silicon on the hafnium site near the interface of a-HfO$_2$ on a-SiO$_2$, 0.3 Å from interface 2 in a-HfO$_2$, coordinated by 7 O | HSE06 (remark: one site in one model; a metastable level; the glass itself may hold the carrier; not converged with the cell's size; this method missed its lab check; includes rebonding) | ε$_{vert}$(-2→-1) − E$_{VBM}$(a-HfO$_2$) 2.42 eV | structural relaxation energy after vertical charging, q = -2 to q = -1 2.18 eV | total mass-weighted displacement, -1/-2 13.1 amu^½ Å
an O vacancy near the interface of amorphous HfO2 on amorphous Al2O3, 3.0 Å into the amorphous HfO2 from interface 1, at a site bonded to 3 Hf | HSE06 (remark: one site in one model; a metastable level; this method missed its lab check; includes rebonding) | ε$_{vert}$(+1→0) − E$_{VBM}$(a-HfO$_2$) 5.08 eV | structural relaxation energy after vertical charging, q = +1 to q = 0 1.18 eV | ε$_{vert}$(0→+1) − E$_{VBM}$(a-HfO$_2$) 2.55 eV | structural relaxation energy after vertical charging, q = 0 to q = +1 1.36 eV | total mass-weighted displacement, +1/0 22.2 amu^½ Å